{"compound": "Ti2PdCu2", "space_group": "P4/nmm", "method": "HSE06", "density of states within about 0.2 eV of the Fermi level [states/eV per atom]": 0.311}
{"compound": "Sn₃Sb₂As(110)", "space_group": "I4/mmm", "system": "t_film = 12.0 Å", "method": "r²SCAN", "density of states within about 0.2 eV of the Fermi level [states/eV per atom]": 0.363}
{"compound": "Cu₂LaSrAs₂(11-20)", "space_group": "P-3m1", "system": "t_film = 4.2 Å", "method": "r²SCAN", "density of states within about 0.2 eV of the Fermi level [states/eV per atom]": 0.802}
{"compound": "CuAgSr", "space_group": "I-4m2", "method": "r²SCAN", "density of states within about 0.2 eV of the Fermi level [states/eV per atom]": 0.402}
{"compound": "CeAl2Ge2", "space_group": "P-3m1", "system": "(10-11) surface, 9.7 Å film", "method": "BEEF-vdW", "density of states within about 0.2 eV of the Fermi level [states/eV per atom]": 1.393, "spin polarisation near the Fermi level [%]": 71.44, "largest spin moment on one atom [μB]": 1.016}
{"compound": "Au₃BaSi(11-20)", "space_group": "R3m", "system": "t_film = 6.8 Å", "method": "LDA", "remark": "doubtful: the cells may differ in a second way, such as a distortion that only some of them made, so their differences needn't come from the stated change", "density of states within about 0.2 eV of the Fermi level [states/eV per atom]": 0.636}
{"compound": "Fe2Ir3", "space_group": "R-3m", "system": "(10-11) surface, 4.6 Å film", "method": "r²SCAN", "density of states within about 0.2 eV of the Fermi level [states/eV per atom]": 1.035, "spin polarisation near the Fermi level [%]": -5.95, "largest spin moment on one atom [μB]": 3.328}
{"compound": "Pd₄RuSc₅(110)", "space_group": "P4/mmm", "system": "t_film = 9.1 Å", "method": "PBEsol", "remark": "doubtful", "density of states within about 0.2 eV of the Fermi level [states/eV per atom]": 0.590}
{"compound": "WV₂HfN₂", "space_group": "P4mm", "method": "r²SCAN", "density of states within about 0.2 eV of the Fermi level [states/eV per atom]": 0.529}
{"compound": "Ni₃GeSi₂", "system": "slab cut parallel to the (001) plane, ~8 Å thick ({101} of the parent tetragonal lattice)", "method": "HSE12s", "density of states within about 0.2 eV of the Fermi level [states/eV per atom]": 0.326}
{"compound": "LaRhNiSnAs", "space_group": "P4/nmm", "system": "(101) surface, 11.9 Å film", "method": "r²SCAN", "density of states within about 0.2 eV of the Fermi level [states/eV per atom]": 0.627}
{"compound": "ZnZrSc₄(110)", "space_group": "P4/mmm", "system": "t_film = 9.1 Å", "method": "PBEsol", "density of states within about 0.2 eV of the Fermi level [states/eV per atom]": 1.546}
{"compound": "CuPtNb(11-20)", "space_group": "P-6m2", "system": "t_film = 8.6 Å", "method": "r2SCAN+SOC", "density of states within about 0.2 eV of the Fermi level [states/eV per atom]": 0.820}
{"compound": "InPd₄Y₅(110)", "space_group": "P4/mmm", "system": "t_film = 7.4 Å", "method": "HSE06", "remark": "doubtful", "density of states within about 0.2 eV of the Fermi level [states/eV per atom]": 0.497}
{"compound": "AuPtW(100)", "space_group": "P4/nmm", "system": "t_film = 4.2 Å", "method": "BLYP", "remark": "doubtful", "density of states within about 0.2 eV of the Fermi level [states/eV per atom]": 0.757}
{"compound": "SnAu₂In₂(10-11)", "space_group": "P-3m1", "system": "t_film = 10.1 Å", "method": "vdW-DF3-opt2", "density of states within about 0.2 eV of the Fermi level [states/eV per atom]": 0.454}
{"compound": "ZrYB₄(11-20)", "space_group": "P6/mmm", "system": "t_film = 9.6 Å", "method": "LDA", "density of states within about 0.2 eV of the Fermi level [states/eV per atom]": 0.376}
{"compound": "Cu₇Pd₃(100)", "space_group": "C2/m", "system": "t_film = 19.3 Å", "method": "BEEF-vdW", "density of states within about 0.2 eV of the Fermi level [states/eV per atom]": 0.291}
{"compound": "CaNbRh2", "system": "(110) film, about 9 Å thick (on the ordered crystal's own axes)", "method": "LDA", "density of states within about 0.2 eV of the Fermi level [states/eV per atom]": 0.845}
{"compound": "PbPd₂Ce₂(100)", "space_group": "P4/mbm", "system": "t_film = 7.8 Å", "method": "r²SCAN", "density of states within about 0.2 eV of the Fermi level [states/eV per atom]": 3.291}
{"compound": "Al₅Ru₆Nb(001)", "space_group": "Immm", "system": "t_film = 19.1 Å", "method": "PBEsol", "density of states within about 0.2 eV of the Fermi level [states/eV per atom]": 0.726}
{"compound": "CoAgCu2", "space_group": "R3m", "system": "(11-20) surface, 6.5 Å film", "method": "PBEsol", "density of states within about 0.2 eV of the Fermi level [states/eV per atom]": 0.704, "spin polarisation near the Fermi level [%]": -53.89, "largest spin moment on one atom [μB]": 1.836}
{"compound": "Ni5Ga2Sb", "space_group": "I4/mmm", "system": "(100) surface, 7.5 Å film", "method": "PBEsol", "remark": "doubtful: the average over energy may be far from the value at the Fermi level itself, and can even change the other way", "density of states within about 0.2 eV of the Fermi level [states/eV per atom]": 0.642}
{"compound": "Ni₃PtSc₄", "space_group": "R-3m", "method": "PBEsol", "density of states within about 0.2 eV of the Fermi level [states/eV per atom]": 0.665, "shear modulus (Hill average) [GPa]": 48.90, "Young's modulus (Hill average) [GPa]": 130.0, "elastic constant C11 [GPa]": 195.1, "elastic constant C12 [GPa]": 96.98, "elastic constant C13 [GPa]": 89.57}